{"compound": "HfZrSi2O8", "space_group": "I-4m2", "method": "r2SCAN meta-GGA", "net spin moment [Bohr magnetons per atom]": 0.00}
{"compound": "Ti5Ga2", "space_group": "P21/m", "method": "GGA-PBEsol", "net spin moment [Bohr magnetons per atom]": 0.00}